Calculated properties

Crystal  Symmetry  Case  Method  Calculated band gap [eV]
ZnPtSr(010)  Pnma, No. 62  4.4-Å-thick slab  r²SCAN+SOC  0.0
Ru2Rh3Pt4  C2/m  (100) surface, 16.4 Å film  HSE06 hybrid DFT  0.0
CaLaAgTe3  P21/m  -  HISS+SOC  1.1
In5GaP6  C2  -  HSE06 hybrid DFT  1.5
ordered In0.8Al0.2P0.2Sb0.8  I-4m2, No. 119  -  r2SCAN meta-GGA  0.4
InAlBP3  Imm2  -  TASK  1.0
Ru2Si  C2/m  (100) surface, 14.6 Å film  MGGAC  0.0
PdGdSb  P6_3mc, No. 186  -  DFT (PBEsol)  0.0